Calculated properties

r2SCAN+rVV10 gives the bare Ru(10-10) surface with adsorbed ethanethiol (coverage 1.09 per nm², intact) (remark: at best metastable, as a reacted form is lower in r2SCAN+rVV10) a shortest bond from adsorbate S to surface Ru of 2.30 Å, a largest change in S-H bond length on adsorption of 0.018 Å and a largest change in S-C bond length on adsorption of 0.010 Å.